Calculated properties

ZrTiBr2, sheet, two layers, turned 180°, Br over Ti; LDA; electronic density of states near the Fermi level (within about 0.2 eV): 0.605 states/eV per atom; bilayer E_bind per unit area: 0.173 J m-2
TaS2, sheet; r2SCAN+D3(BJ); electronic density of states near the Fermi level (within about 0.2 eV): 0.509 states/eV per atom